HfO2: monoclinic HfO2 with 2 N and 1 O added, structure 6777be; PBEsol; E − E_initial 0.75 eV
GaSb: GaSb with 2 Si added, and 1 Ga and 2 Sb removed, in charge state −2, structure ac01a5; r2SCAN meta-GGA; E − E_initial -1.08 eV
Si: the Si(001) surface with 2 Ge and 3 H added, structure fbc635; r2SCAN meta-GGA; E − E_initial -0.29 eV
SiC: 4H-SiC with 2 Al and 3 C added, and 2 Si removed, in charge state −1, structure 728aae; PBEsol; E − E_initial -8.14 eV
model 780578 of an alpha-quartz SiO2 cell with 1 nitrogen and 3 oxygen atoms inserted and a total charge of −1; PBEsol; E − E_initial -1.86 eV
GaAs: GaAs with 1 As, 1 Zn and 1 H added, and 2 Ga removed, in charge state −2, structure 064d9c; PBEsol; E − E_initial -2.61 eV
AlN: AlN with 1 Ge added, and 1 Al and 2 N removed, in charge state −1, structure 7ed57e; PBEsol; E − E_initial -0.90 eV
GaN: GaN with 1 C, 1 Mg and 1 H added, and 1 Ga and 1 N removed, in charge state −1, structure 1d1ef4; PBEsol; E − E_initial -1.64 eV
TiN: the TiN(001) surface with 1 Cl, 1 O and 1 Ti added, structure 81bd7a; r2SCAN meta-GGA; E − E_initial -0.45 eV